| Formula | Symmetry | System | Theory | Result |
|---|---|---|---|---|
| VO | C2/m | transition: Néel | PBE+U linear response, mean field | mean-field Néel temperature T_N from linear-response theory 1182 K |
| CoRbF4 | P21/c, no. 14 | transition: Néel | r2SCAN linear response, mean field | mean-field Néel temperature T_N from linear-response theory 377 K |
| vanadium phosphorus trisulfide | R-3, no. 148 | transition: Néel | PBE+U linear response, mean field | mean-field Néel temperature T_N from linear-response theory 660 K |
| TcFe2MnO6 | Pc, no. 7 | transition: Néel | r2SCAN+U linear response | mean-field Néel temperature T_N from linear-response theory 784 K; Weiss constant θ from linear-response J_ij -755 K; magnon band width W_mag (linear-response method) 161 meV; spin-wave velocity (linear response) 26.1 km s⁻¹ |
| Ga2Fe2GeN5 | C2, no. 5 | transition: Néel | r2SCAN linear response, mean field | mean-field Néel temperature T_N from linear-response theory 971 K |
| γ-lithium iron dioxide | I41/amd, no. 141 | - | r2SCAN linear response, mean field | mean-field Néel temperature T_N from linear-response theory 716 K |
| Cs3Co2Fe3O10 | C2 | transition: Néel | r2SCAN+U linear response | mean-field Néel temperature T_N from linear-response theory 1945 K; Weiss constant θ from linear-response J_ij -1841 K; magnon band width W_mag (linear-response method) 248 meV; spin-wave velocity (linear response) 71.0 km s⁻¹ |
| CrCaP | P4/nmm, no. 129 | - | r2SCAN linear response, mean field | mean-field Néel temperature T_N from linear-response theory 1694 K |
| MnNiSe2 | Pmma, no. 51 | transition: Néel | PBE+U linear response, mean field | mean-field Néel temperature T_N from linear-response theory 547 K |
| Mn2BaO3 | Immm, no. 71 | transition: Néel | r2SCAN linear response, mean field | mean-field Néel temperature T_N from linear-response theory 433 K |
| FeCuLuBaO5 | P4mm, no. 99 | - | r2SCAN linear response, mean field | mean-field Néel temperature T_N from linear-response theory 815 K |
| CoCsO2 | C2/c, no. 15 | transition: Néel | PBE+U linear response, mean field | mean-field Néel temperature T_N from linear-response theory 1128 K |
| CoRbO2 | I-42d, no. 122 | transition: Néel | r2SCAN linear response, mean field | mean-field Néel temperature T_N from linear-response theory 1199 K |
| ZnCuO2 | Pmma, no. 51 | - | r2SCAN linear response, mean field | mean-field Néel temperature T_N from linear-response theory 456 K |
| MnKAs | P4/nmm, no. 129 | transition: Néel | r2SCAN linear response, mean field | mean-field Néel temperature T_N from linear-response theory 1054 K |
| VRbF4 | P4/mmm, no. 123 | - | r2SCAN linear response, mean field | mean-field Néel temperature T_N from linear-response theory 91 K |
| TcNiO3 | R3c, no. 161 | transition: Néel | r2SCAN linear response, mean field | mean-field Néel temperature T_N from linear-response theory 545 K |
| Na2HgMoF4 | I4/m | transition: Néel | r2SCAN+U linear response | mean-field Néel temperature T_N from linear-response theory 357 K; Weiss constant θ from linear-response J_ij -345 K; magnon band width W_mag (linear-response method) 52 meV; spin-wave velocity (linear response) 48.9 km s⁻¹ |
| AlFe4Co3O12 | R3c, no. 161 | - | r2SCAN linear response, mean field | mean-field Néel temperature T_N from linear-response theory 849 K |
| FeCsO2 | Cmce, no. 64 | transition: Néel | r2SCAN linear response, mean field | mean-field Néel temperature T_N from linear-response theory 1348 K |
| KRh(PO4)2 | C2/m | - | r2SCAN linear response, mean field | mean-field Néel temperature T_N from linear-response theory 127 K |
| MgNiTc2O6 | R3 | transition: Néel | r2SCAN linear response | mean-field Néel temperature T_N from linear-response theory 706 K; Weiss constant θ from linear-response J_ij -859 K; magnon band width W_mag (linear-response method) 185 meV; spin-wave velocity (linear response) 48.0 km s⁻¹ |
| potassium monoferrite | Pna21, no. 33 | transition: Néel | r2SCAN linear response, mean field | mean-field Néel temperature T_N from linear-response theory 1549 K |
| CoCaN | P42/mmc, no. 131 | transition: Néel | r2SCAN linear response, mean field | mean-field Néel temperature T_N from linear-response theory 1306 K |